Calculated properties

- gaseous GeCl2(NHMe2), name: dichloro(dimethylamine)germanium: ωB97M-V without VV10//ωB97X-D3(BJ) total dipole moment 6.06 D
- gaseous Ti(NHMe)(OMe)3: PBE0-D3(BJ) permanent dipole moment 0.55 D, ε_HOMO -6.52 eV, calculated HOMO-LUMO energy gap 5.90 eV, zero-point vibrational energy 468.0 kJ/mol, standard-state entropy at 298 K 535 J/(mol K), harmonic frequency of the mode with the highest IR intensity 1199 cm⁻¹
- gaseous ReCp(CO)2(NH3): PBE0-D3(BJ) permanent dipole moment 6.32 D, ε_HOMO -5.43 eV, calculated HOMO-LUMO energy gap 4.40 eV, zero-point vibrational energy 371.8 kJ/mol, standard-state entropy at 298 K 444 J/(mol K), harmonic frequency of the mode with the highest IR intensity 1969 cm⁻¹
- gaseous YCl3: PBE0-D3(BJ) permanent dipole moment 0.02 D, ε_HOMO -9.13 eV, calculated HOMO-LUMO energy gap 6.29 eV, zero-point vibrational energy 7.8 kJ/mol, standard-state entropy at 298 K 340 J/(mol K), harmonic frequency of the mode with the highest IR intensity 384 cm⁻¹
- gaseous Ru(dmbd)(CO)3, dmbd: 2,3-dimethylbutadiene: PBE0-D3(BJ) permanent dipole moment 3.04 D, ε_HOMO -6.58 eV, calculated HOMO-LUMO energy gap 5.87 eV, zero-point vibrational energy 445.9 kJ/mol, standard-state entropy at 298 K 492 J/(mol K), harmonic frequency of the mode with the highest IR intensity 2097 cm⁻¹
- gaseous PS2, name: phosphorus disulfide: ωB97M-V without VV10//ωB97X-D3(BJ) total dipole moment 0.35 D
- an isolated pair of neutral O and K atoms, lowest electronic state found, positive if the K end is positive: scalar-relativistic r2SCAN dipole moment at a separation of 1.4 Å 3.18 D, dipole moment at a separation of 1.5 Å 4.06 D, dipole moment at a separation of 1.6 Å 4.81 D, dipole moment at a separation of 1.8 Å 6.09 D
- gaseous SnH3(SMe), name: trihydrido(methanethiolato)tin: ωB97M-V without VV10//ωB97X-D3(BJ) total dipole moment 1.42 D
- gaseous WF5(SH): PBE0-D3(BJ) permanent dipole moment 1.88 D, ε_HOMO -8.86 eV, calculated HOMO-LUMO energy gap 4.37 eV, zero-point vibrational energy 56.6 kJ/mol, standard-state entropy at 298 K 404 J/(mol K), harmonic frequency of the mode with the highest IR intensity 695 cm⁻¹
- single gas-phase pair of neutral P and Pd atoms, lowest state found, a positive value means Pd is the positive end of the dipole: scalar-relativistic r2SCAN dipole moment at a separation of 0.25 Å -0.80 D, dipole moment at a separation of 0.3 Å -1.63 D, dipole moment at a separation of 0.35 Å -1.62 D, dipole moment at a separation of 0.4 Å -1.72 D, dipole moment at a separation of 0.45 Å 0.19 D, dipole moment at a separation of 0.5 Å 0.86 D
- single gas-phase pair of neutral Cl and Mn atoms, lowest state found, a positive value means Mn is the positive end of the dipole: scalar-relativistic r2SCAN dipole moment at a separation of 0.2 Å -4.54 D, dipole moment at a separation of 0.25 Å -4.12 D, dipole moment at a separation of 0.3 Å -4.34 D, dipole moment at a separation of 0.35 Å -3.24 D, dipole moment at a separation of 0.4 Å -0.44 D, dipole moment at a separation of 0.45 Å 4.21 D
- gaseous PMe2(NEt2), name: (diethylamino)dimethylphosphine: ωB97M-V without VV10//ωB97X-D3(BJ) total dipole moment 1.33 D
- single gas-phase pair of neutral Mn and Se atoms, lowest state found, a positive value means Se is the positive end of the dipole: scalar-relativistic r2SCAN dipole moment at a separation of 2 Å -4.65 D
- gaseous IrCl(CO)3: PBE0-D3(BJ) permanent electric dipole moment 2.28 D, ε_HOMO -7.77 eV, calculated HOMO–LUMO energy gap 4.61 eV, ZPE 70.8 kJ/mol, S_m° (T = 298 K) 401 J/(mol K)
- gaseous SnMe3(NHEt): PBE0-D3(BJ) permanent dipole moment 0.79 D, ε_HOMO -6.07 eV, calculated HOMO-LUMO energy gap 5.69 eV, zero-point vibrational energy 498.3 kJ/mol, standard-state entropy at 298 K 479 J/(mol K), harmonic frequency of the mode with the highest IR intensity 777 cm⁻¹
- single gas-phase pair of neutral Ni and Te atoms, lowest state found, a positive value means Te is the positive end of the dipole: scalar-relativistic r2SCAN dipole moment at a separation of 1.3 Å -0.24 D, dipole moment at a separation of 1.4 Å -0.87 D, dipole moment at a separation of 1.5 Å -1.29 D, dipole moment at a separation of 1.6 Å -1.59 D, dipole moment at a separation of 1.8 Å -2.10 D, dipole moment at a separation of 2 Å -2.60 D
- gaseous SiMeBr3, name: tribromo(methyl)silane: ωB97M-V without VV10//ωB97X-D3(BJ) total dipole moment 1.78 D
- single gas-phase pair of neutral Ar and Sc atoms, lowest state found, a positive value means Sc is the positive end of the dipole: scalar-relativistic r2SCAN dipole moment at a separation of 3 Å -1.76 D, dipole moment at a separation of 3.25 Å -1.29 D, dipole moment at a separation of 3.5 Å -0.91 D
- single gas-phase pair of neutral Na and Mo atoms, lowest state found, a positive value means Mo is the positive end of the dipole: scalar-relativistic r2SCAN dipole moment at a separation of 1.8 Å -1.71 D, dipole moment at a separation of 2 Å -1.35 D, dipole moment at a separation of 2.2 Å -1.32 D, dipole moment at a separation of 2.4 Å -1.47 D, dipole moment at a separation of 2.6 Å -1.70 D
- gaseous Se(CF3)2, name: bis(trifluoromethyl)selenium: ωB97M-V without VV10//ωB97X-D3(BJ) total dipole moment 1.17 D
- gaseous SeF5, name: selenium pentafluoride: ωB97M-V without VV10//ωB97X-D3(BJ) total dipole moment 0.95 D
- single gas-phase pair of neutral Ta and Ir atoms, lowest state found, a positive value means Ir is the positive end of the dipole: scalar-relativistic r2SCAN dipole moment at a separation of 0.45 Å -1.20 D, dipole moment at a separation of 0.5 Å -1.48 D, dipole moment at a separation of 0.6 Å -1.43 D, dipole moment at a separation of 0.7 Å 0.63 D, dipole moment at a separation of 0.8 Å -1.84 D, dipole moment at a separation of 0.9 Å -2.81 D
- gaseous MgH(OiPr), name: hydrido(isopropoxo)magnesium: ωB97M-V without VV10//ωB97X-D3(BJ) total dipole moment 0.19 D
- gaseous SnH3I, name: trihydridoiodotin: ωB97M-V without VV10//ωB97X-D3(BJ) total dipole moment 1.88 D